- Cd3Mg3S5Te (P3m1, No. 156): DFT (r2SCAN) (remark: without LO-TO splitting) maximum zone-center phonon frequency (no LO-TO splitting) 384 cm-1
- CS14 (R-3m, No. 166), external pressure of 4.5 GPa: HSE06+D3 (remark: without LO-TO splitting) maximum zone-center phonon frequency (no LO-TO splitting) 1566 cm-1
- Li2CdSiSe4 (I-42m, No. 121): DFT (PBEsol) (remark: without LO-TO splitting) maximum zone-center phonon frequency (no LO-TO splitting) 437 cm-1
- VMnAl2 (F-43m, No. 216), uniaxial strain ε = -2% along [110]: PET-OMat-S (machine-learned potential) (remark: without LO-TO splitting) maximum zone-center phonon frequency (no LO-TO splitting) 404 cm-1
- Ta3Mn3Ir3Al2Tl (Imm2, No. 44), (001) biaxial strain, ε = -0.75%: DFT (r2SCAN) (remark: without LO-TO splitting) maximum zone-center phonon frequency (no LO-TO splitting) 332 cm-1
- TaZrV2N4 (Pmm2, No. 25): DFT (PBEsol) (remark: without LO-TO splitting) maximum zone-center phonon frequency (no LO-TO splitting) 718 cm-1
- CuIn2AsSe2 (I-4m2, No. 119), (001) biaxial strain, ε = +3%: WC (remark: without LO-TO splitting) maximum zone-center phonon frequency (no LO-TO splitting) 220 cm-1
- ScAlWO6 (P-31c, No. 163): MACE-MPA-0 (machine-learned potential) (remark: without LO-TO splitting) maximum zone-center phonon frequency (no LO-TO splitting) 786 cm-1